When a surface Ir atom (bonded to 9 Ir, and to 2 Si of the adsorbate; 0.1 Å above the adsorbate-free surface's top heavy atom) beside reacted Si2H6 (split into H2Si2 (on Ir) and 4 × H (on Ir)) on clean Ir(111) surface (adsorbate coverage of 0.98 per nm²) is calculated with RPBE ΔSCF on r2SCAN+rVV10 geometries (remark: its lab check passed, but had no case like this; other products may be lower), the core-level Ir 4f7/2 binding energy (from the Fermi level, calibrated to one measured line) is 60.65 eV and the core-level Ir 4f7/2 binding-energy shift (relative to the substrate's own line) is -0.16 eV.